Computed values

alpha-tin(II) oxide, Y-K pair (Y(Sn)–K(Sn)), charge state 0
functional: DFT (r2SCAN)
remark: such values missed their lab check, which had only other elements
Sn 3d binding energy shift relative to defect-free bulk in the initial-state approximation (single atom 3.1 Å from the defect centre): -0.20 eV
Sn 3d binding energy shift relative to defect-free bulk in the initial-state approximation (single atom 3.2 Å from the defect centre): -0.19 eV
Sn 3d binding energy shift relative to defect-free bulk in the initial-state approximation (single atom 3.3 Å from the defect centre): -0.26 eV
Sn 3d binding energy shift relative to defect-free bulk in the initial-state approximation (single atom 3.9 Å from the defect centre): 0.03 eV
initial-state ΔEB(Sn 3d), defective minus perfect crystal, for a single atom 4.2 Å from the defect centre (lower signed value of 2 site types there): -0.25 eV
Sn 3d BE(defective) − BE(pristine), initial state only, single atom, higher-valued of 2 kinds of site at 4.2 Å from the defect centre: -0.11 eV

bare Cu2O(111), reaction AlMe3 → AlMe2* + Me* (dissociative adsorption), 1.24 nm² supercell
functional: HSE06-D3(BJ)//r2SCAN+rVV10
remark: not checked against measurements; the reference surface relaxed to a lower form
ΔE_rxn (separated reactants → product): -3.09 eV

Si-H bond cleavage in SiH₂(CH₃)-H, a cluster model of H-rich SiC or SiCO, by aqueous HF₂⁻, plus 3 explicit H2O, etchant conc. 1 M, proceeding associatively
functional: r2SCAN-D4/SMD//B3LYP-D4
remark: this method missed its lab check; in ωB97M-V/SMD it lies below a neighboring minimum, so is no barrier from that side
ΔG(separated reactants → TS2) for Si–H bond cleavage with transfer of H at 25 °C: 62.8 kJ/mol

a free-standing (001) film of 6 cation layers cut from tetragonal (P42/nmc) HfO2, indexed on a 3.6 × 3.6 × 5.2 Å cell, at +3% biaxial strain, bare
functional: r2SCAN+rVV10
remark: not checked against measurements
energy of the corresponding bulk at the same strain with respect to unstrained monoclinic (P21/c) bulk: 239.7 meV per cation

elemental rhodium (Rh) (Fm3̄m, No. 225), Bi diffusing by the vacancy mechanism, occupying the Rh lattice site, associated with a missing Rh atom
functional: DFT (r2SCAN)
remark: this method missed its lab check on differences between solutes
Ea for diffusion, equilibrium cv: 3.20 eV
Q at fixed vacancy concentration: 1.36 eV

sublimation 1/2 Os2(C5Me5)2H4(s) → OsC10H17(g), molecular solid, P2/c, 2 f.u. per primitive cell
functional: r2SCAN+rVV10//rev-vdW-DF2
remark: the same calculation in rev-vdW-DF2 missed its lab check on differences between like compounds
static energy of sublimation ΔE_sub, phonons and molecular vibrations excluded: 326.6 kJ/mol
molar enthalpy of sublimation at T = 298 K: 320.0 kJ/mol

diffusion of the interstitial N along the Σ3 (112)[1-10] symmetric tilt grain boundary in CsCl-type RuAl
functional: DFT (r2SCAN)
remark: not checked against measurements
barrier height for diffusive migration along [11̄0]: 2.00 eV
barrier height for diffusive migration along [111̄]: 2.48 eV
excess migration barrier over bulk for the easiest direction: 0.02 eV
migration barrier in the easiest direction minus the bulk's, plus the segregation energy: -0.98 eV

amorphous SnO2, reaction Sn-O + H2O → Sn-OH + H-O of one molecule with one Sn-O bond, at one 2.22 Å bond picked as typical, with the attacked Sn bonded to 7 O, and the leaving O to 3 Sn at angles of 113° and 139° to the bond, with the molecule beside it, before it reacts
functional: r2SCAN+rVV10
remark: a learned potential made the glass; other bonds change too
Sn···O separation of the attacked centre and the leaving atom: 2.60 Å
Sn–O distance (attacked atom to the molecule's O): 2.12 Å
r(O_mol···H_transferred): 1.00 Å
r(leaving O···transferred H): 3.44 Å

Ti(CH₃)Cl₃(a) → TiCl₃(a) + CH₃(a) on Al-terminated Al₃Ti(110) with 3.6 adsorbed CH₃CH(CH₂)CH₃ per nm², surface cell area 1.4 nm²
functional: rev-vdW-DF2
remark: the barrier may be too high, as the path starts above the reactants' lowest state; the layer rearranges into a higher form than its reference, and a lower one may exist; a lower path may have been missed; DFT didn't follow the whole path
stretched Ti-C bond length in the TS geometry (bond breaking): 2.05 Å
ν‡ (magnitude of the imaginary frequency, fixed slab): 40 cm^-1
E_ZPE(TS) − E_ZPE(IS): 0.00 eV

a shorted capacitor of tetragonal (P4mm) PbZr0.5Ti0.5O3 (001) between Au(001) electrodes, 17 cation planes thick, ending in PbO, ordered alloy, fcc Au strained to fit the film, abrupt single-domain model, at the interface that the polarization points away from
functional: r2SCAN+rVV10
remark: not checked against measurements
distance along the interface normal from the film's last cations to the 1st electrode layer: 2.69 Å
rumpling of the electrode's first atomic plane: 0.27 Å
QTAIM charge per unit area on the closer half of the electrode: 1.02 e/nm²
average Bader charge of the film's outermost O atoms: -1.13 e
maximum height of the film's O atoms above its outermost cation plane: 0.50 Å

A-lanthanum sesquioxide, O-Al pair (Oᵢ–Al(La)), charge +1, spin 1/2, about C1 symmetry, nucleus: O with 1 O at 1.34 Å and 5 La at 2.69 to 3.00 Å, 1.34 Å from the atom with the most spin
functional: hybrid DFT (HSE06)
smallest-magnitude principal value of the ¹⁷O hyperfine tensor: 23.2 MHz
principal component of A(¹⁷O) with the second-largest magnitude: 28.0 MHz
principal component of A(¹⁷O) with the largest absolute value: -135 MHz
core-polarisation term of the isotropic ¹⁷O HFCC: 42.6 MHz

cleavage of the Pt(CO)₃–pyridine dative bond in gas-phase Pt(CO)₃(py), giving Pt(CO)₃ + pyridine, py: pyridine
functional: B2GP-PLYP-D3(BJ)//ωB97X-D3(BJ)
remark: not checked against measurements
bond dissociation energy D_0: 0.46 eV

diamond (carbon), substitutional Pt atom, charge -2, spin 1, about C3v symmetry, nucleus: C with 3 C at 1.47 to 1.50 Å and 1 Pt at 1.89 Å, 1.89 Å from the atom with the most spin, mean of 3 alike
functional: r2SCAN on HSE06 geometries
remark: the ground state is unsure; in a test radical the isotropic part was over 25% off the all-electron value
¹³C Fermi contact term a: 19.3 MHz
dipolar ¹³C hyperfine coupling constant T (A∥ = a_iso + 2T): 14.4 MHz

α-cristobalite SiO2(101) with 4.9 single silanols per nm², band of the symmetric Ru-C stretch of C bonded to O and Ru (mixed with the skeletal bend at CH bonded to two C and Ru; skeletal bend at C bonded to O and Ru; one mode per cell) at the reacting site after the step Ru(chd)(CO)3 → Ru(chd)(CO)2* + CO (chd = 1,3-cyclohexadiene), 1.6 nm² cell
functional: DFT-PBEsol
remark: the product may have lower forms
mean internuclear distance r of the bonds taking part in the stretch: 1.860 Å

amorphous In-Ga-Zn-O (In:Ga:Zn = 1:4:1), O atom (bonded to 3 Ga; 3.81 Å from the defect) at interstitial H (charge +1; as a hydroxyl; nearest metals Zn at 2.4 Å, Ga at 2.5 Å, Ga at 2.5 Å, In at 2.7 Å and In at 2.8 Å)
functional: DFT (r2SCAN)
remark: not checked against measurements; a learned potential made the glass; without the cell's charged background, about 0.2 eV higher per unit of positive charge; with the core hole its sign may differ
initial-state O 1s core-level binding energy shift relative to the O average in the defect-free film: -0.48 eV
initial-state ΔBE(O 1s) vs. the same atom without the defect: 0.06 eV

OH/NH-terminated β-Si₃N₄(0001) (6.0 OH/nm², 6.0 NH/nm²), etch step (*N)2(*NH)SiF + HF(g) → (*N)(*NH)SiF2 + *NH (HF breaking the Si-N back bond (to *N)), 1.50 nm² surface cell
functional: transition-state theory on HSE06-D3(BJ)//r2SCAN+rVV10 with a CCSD(T) cluster correction
remark: r2SCAN+rVV10 missed its lab check on barriers; a higher saddle may lie on the way; the saddle may be that of another motion; the surface is metastable, as it has a lower form
log10(k/s⁻¹) for barrier crossing from the adsorbed state at 25 °C: -12.6
log10(k/s⁻¹) for barrier crossing from the adsorbed state at 250 °C: -2.2
log10(k/s⁻¹) for barrier crossing from the adsorbed state at 600 °C: 3.4